Computed values

formula	symmetry	method	remark	net magnetic moment [μB/atom]
MgMo₂O₇ (magnesium dimolybdate)	R-3m	r2SCAN	-	0.00
TlFeI₃	Pnma	r²SCAN+U	-	0.00
CaEuNH	P63mc	BEEF-vdW	the magnetic order is undecided	1.75
Na2FeTiO4	P2/m	r2SCAN	the magnetic order is undecided	0.00
LiGd₂RuO₆	P2₁/c	PBE	-	1.10
K₂CoH₆	I4/mmm	r2SCAN	the magnetic order is undecided	0.00
CsRbAg2H4	I-4	r2SCAN	-	0.00
Pb₂ZnTeO₆	R-3	r2SCAN	-	0.00
Cu2Br3Cl	P1	optB86b-vdW	-	0.00
NaCuPd₂O₆	Cmmm	r2SCAN	-	0.09
CsY(SeO₃)₂	P6₃mc	PBE	-	0.00
CsCdAuTe₂	Cmme	r²SCAN+rVV10	-	0.00
Pr₂SnS₅	Pbam	PBE	4f moments left out	0.00
NpGa₂	P6₃/mmc	r2SCAN	-	0.00
BaAlF₅ (barium pentafluoroaluminate)	Cmcm	r2SCAN	-	0.00
Li3PrBi2	P-3m1	PBE	4f moments left out	0.00